Ti7NbC4 in R3m by HSE06 => ΔHf -0.78 eV per atom
GeC in P-6m2 by MS-PBEl => DOS near EF (about ±0.2 eV) 0.355 states/eV per atom, average band velocity magnitude at EF 10.37 10⁵ m/s, relative energy E_rel (reference: R3m structure) 1230 meV/atom